| crystal | case | method | remark | result |
|---|---|---|---|---|
| the aqueous cleavage of the Si-Si bond of SiH2(OH)-SiH2PH2 (a cluster model of phosphorus-doped silicon) by HF2⁻ | 3 further explicit waters, etchant at 1 mol/L, associative path | LC-ωPBE-D3(BJ)/SMD//B3LYP-D4 | this method missed its lab check | complexation free energy at 25 °C (reactant complex minus separated reactants) 23.5 kJ/mol; ΔG‡(TS1) relative to separated reactants (Si–F formation + 2 H transfers, 25 °C) 63.3 kJ/mol; Gibbs free energy of the first intermediate (adduct) relative to the separated reactants at 25 °C 38.8 kJ/mol; G_rel(TS2) for Si-Si scission and H transfer (T = 25 °C, isolated reactants = 0) 88.0 kJ/mol; free energy of intermediate 2, with the bond cleaved and a new group on the centre, relative to the isolated reactants at 25 °C 73.8 kJ/mol; ΔG(separated reactants → product complex) at 25 °C -87.3 kJ/mol |
| the aqueous oxidation of the Si-Si bond of Si(SiH3)(PH2)(OH)-SiH3 (a cluster model of silicon with phosphorus) by peracetic acid | 3 further explicit waters, etchant at 1 mol/L, multistep oxidation | ωB97M-V/SMD//B3LYP-D4 | this method missed its lab check | complexation free energy at 25 °C (reactant complex minus separated reactants) 21.3 kJ/mol; ΔG_TS1 referenced to the separate reactants (Si–O bond making and H transfer, T = 25 °C) 76.7 kJ/mol; ΔGIM relative to the sum of the isolated reactants (adduct intermediate, T = 25 °C) 70.2 kJ/mol; Gibbs free energy of TS2 (Si–O bond formation, Si–Si and O–O bond cleavage) relative to the separated reactants at 25 °C 88.5 kJ/mol; ΔG(separated reactants → product complex) at 25 °C -509.6 kJ/mol |
| wet-etch step in which HF in water breaks the Si-O bond of the SiO2 cluster model Si(OSiH3)(OH)2-OH | 1 M etchant, 3 more waters treated explicitly, associative channel | LC-ωPBE-D3(BJ)/SMD//B3LYP-D4 | this method missed its lab check | complexation free energy at 25 °C (reactant complex minus separated reactants) 17.6 kJ/mol; ΔG‡(TS1) relative to separated reactants (Si–F formation + 2 H transfers, 25 °C) 56.9 kJ/mol; Gibbs free energy of the first intermediate (adduct) relative to the separated reactants at 25 °C 44.7 kJ/mol; G_rel of the 2nd TS (H transfer, 25 °C, reference: reactants at infinite separation) 47.7 kJ/mol; second-intermediate free energy referenced to the free reactants (adduct, 25 °C) 20.1 kJ/mol; Gibbs free energy change for forming the third intermediate (adduct) from the isolated reactants at 25 °C 22.0 kJ/mol |
| the aqueous cleavage of the Si-C bond of Si(OH)3-CH2NH2 (a cluster model of a low-k film, as made or after a plasma) by HF2⁻ | 3 further explicit waters, etchant at 1 mol/L, associative path | DLPNO-CCSD(T)/CBS//B3LYP-D4 plus ωB97M-V/SMD solvation | this method missed its lab check | complexation free energy at 25 °C (reactant complex minus separated reactants) -16.0 kJ/mol; first transition-state free energy referenced to the reactants at infinite separation (silicon–fluorine bond formation, 25 °C) 11.6 kJ/mol; ΔGIM relative to the sum of the isolated reactants (adduct intermediate, T = 25 °C) -7.3 kJ/mol; free energy of the second transition state (Si–C bond breaking and hydrogen transfer) relative to the isolated reactants at 25 °C 89.5 kJ/mol; ΔG(separated reactants → product complex) at 25 °C -125.3 kJ/mol |
| the aqueous cleavage of the Si-Ge bond of Si(GeH3)(OH)2-GeH3 (a cluster model of SiGe) by HCl | 3 further explicit waters, etchant at 1 mol/L, its parts already together, direct path with no adduct | ωB97M-V/SMD//B3LYP-D4 | this method missed its lab check | complexation free energy at 25 °C (reactant complex minus separated reactants) 13.7 kJ/mol; Gibbs free energy change from the isolated reactants to the first transition state, where the silicon–chlorine bond forms and the silicon–germanium bond breaks, at 25 °C 94.9 kJ/mol; G(intermediate) − G(separated reactants) at 25 °C (bond broken, new group on the center) 75.3 kJ/mol; ΔG(TS2, 2 H transfers) vs. separated reactants at 25 °C 79.3 kJ/mol; ΔG(separated reactants → product complex) at 25 °C -59.8 kJ/mol |
| Si–Si bond cleavage in the silicon cluster model SiH3-SiH3 by HF in water | 1 M etchant, 3 more waters treated explicitly, associative channel | ωB97M-V/SMD//B3LYP-D4 | this method missed its lab check | complexation free energy at 25 °C (reactant complex minus separated reactants) 28.9 kJ/mol; ΔGIM relative to the sum of the isolated reactants (adduct intermediate, T = 25 °C) 85.7 kJ/mol; Gibbs free energy of TS2 (Si–Si cleavage with 2 H transfers) relative to the separated reactants at 25 °C 108.3 kJ/mol; ΔG(separated reactants → product complex) at 25 °C -65.5 kJ/mol |
| wet-etch step in which HCl in water breaks the Y-O bond of the Y2O3 cluster model YCl2(H2O)-OY(OH)2(H2O) | reactants plus 3 explicit H2O, preformed etchant complex conc. 1 M, incoming group attaches to the metal first | LC-ωPBE-D3(BJ)/SMD//B3LYP-D4 | this method missed its lab check; includes the metal's uptake of water; the metal may hold too few waters; forms with a further bridge, which can be much lower, were left out | complexation free energy at 25 °C (reactant complex minus separated reactants) -140.1 kJ/mol; first transition-state free energy referenced to the reactants at infinite separation (yttrium–chlorine bond formation, 25 °C) -121.7 kJ/mol; G(first intermediate) − G(separated reactants) at 25 °C (intermediate with the bond intact and a new non-water group on the metal) -148.7 kJ/mol; ΔG(TS2, 2 H transfers) vs. separated reactants at 25 °C -94.7 kJ/mol; G(INT2) − G(separated reactants) at 25 °C (bond intact, new non-aqua ligand on the metal) -92.7 kJ/mol; ΔG‡ for Y-O bond cleavage via TS3 measured from the separated reactants at 25 °C -83.2 kJ/mol |
| NH3-assisted Hf-O hydrolysis step in aqueous etching of HfO2 (modeled by the Hf(OH)3-OHf(OH)3 cluster) | explicit solvation by 3 extra waters, 1 molar etchant, hydrolytic mechanism | r2SCAN-D4/SMD//B3LYP-D4 | this method missed its lab check; includes the metal's uptake of water; the metal may hold too few waters; forms with a further bridge, which can be much lower, were left out | complexation free energy at 25 °C (reactant complex minus separated reactants) -123.5 kJ/mol; ΔG(separated reactants → TS) at 25 °C for Hf–O rupture -69.9 kJ/mol; ΔG(separated reactants → product complex) at 25 °C -75.1 kJ/mol |
| Sn–O bond cleavage in Sn(OH)3-OSn(OH)2CH3 (tin-oxo photoresist cluster model) by HCl in aqueous solution | reactants plus 3 explicit H2O, preformed etchant complex conc. 1 M, incoming group attaches to the metal first | ωB97M-V/C-PCM//B3LYP-D4 | this method missed its lab check; includes the metal's uptake of water; the metal may hold too few waters; forms with a further bridge, which can be much lower, were left out | complexation free energy at 25 °C (reactant complex minus separated reactants) -55.5 kJ/mol; first transition-state free energy referenced to the reactants at infinite separation (tin–chlorine bond formation, 25 °C) -40.3 kJ/mol; relative Gibbs energy ΔG of the intermediate (bond uncleaved, incoming non-water group bound to the metal, 25 °C, separated reactants as zero) -102.4 kJ/mol; Gibbs energy of the Sn–O cleavage transition state (TS2) at 25 °C measured from the reactants at infinite separation -72.4 kJ/mol; ΔG(separated reactants → product complex) at 25 °C -94.2 kJ/mol |
| attack of HF(aq) that breaks the Si–N bond of Si(NH2)2F-NHSiH3 (a cluster representing silicon nitride) | 1 M etchant, 6 more waters treated explicitly, associative channel | PBE0-D3(BJ)/SMD//B3LYP-D4 | this method missed its lab check | complexation free energy at 25 °C (reactant complex minus separated reactants) 10.6 kJ/mol; first transition-state free energy referenced to the reactants at infinite separation (silicon–fluorine bond formation, 25 °C) 27.4 kJ/mol; Gibbs free energy of the first intermediate (adduct) relative to the separated reactants at 25 °C -34.9 kJ/mol; ΔG_TS2 relative to the free reactants (Si-O bond forming, T = 25 °C) 18.5 kJ/mol; second-intermediate free energy referenced to the free reactants (adduct, 25 °C) 3.3 kJ/mol; Gibbs free energy change for forming the third intermediate (adduct) from the isolated reactants at 25 °C -15.9 kJ/mol |
| the aqueous cleavage of the Si-O bond of SiF3-OSiF3 (a cluster model of SiO2) by acid hydrolysis with H3O⁺ | 3 further explicit waters, etchant at 1 mol/L, associative path | LC-ωPBE-D3(BJ)/SMD//B3LYP-D4 | this method missed its lab check; probably too high, as the hydronium must stay beside the bond | complexation free energy at 25 °C (reactant complex minus separated reactants) 41.3 kJ/mol; Gibbs free energy of the first intermediate (adduct) relative to the separated reactants at 25 °C 41.6 kJ/mol; G_rel of the 2nd TS (H transfer, 25 °C, reference: reactants at infinite separation) 51.6 kJ/mol; second-intermediate free energy referenced to the free reactants (adduct, 25 °C) 45.0 kJ/mol; Gibbs free energy change from the isolated reactants to the third transition state (coupled Si-O cleavage and H transfer) at 25 °C 68.7 kJ/mol; ΔG(separated reactants → product complex) at 25 °C 45.1 kJ/mol |
| the aqueous cleavage of the Si-O bond of Si(OH)3-OSi(OH)3 (a cluster model of SiO2) by HF2⁻ with NH4⁺ | 3 further explicit waters, etchant at 1 mol/L, its parts already together, associative path | r2SCAN-D4/SMD//B3LYP-D4 | this method missed its lab check | complexation free energy at 25 °C (reactant complex minus separated reactants) -11.8 kJ/mol; first transition-state free energy referenced to the reactants at infinite separation (silicon–fluorine bond formation, 25 °C) 33.2 kJ/mol; Gibbs free energy of the first intermediate (adduct) relative to the separated reactants at 25 °C 11.4 kJ/mol; second-intermediate free energy referenced to the free reactants (adduct, 25 °C) 23.7 kJ/mol; ΔG‡ for Si-O bond cleavage via TS3 measured from the separated reactants at 25 °C 28.1 kJ/mol; ΔG(separated reactants → product complex) at 25 °C -7.8 kJ/mol |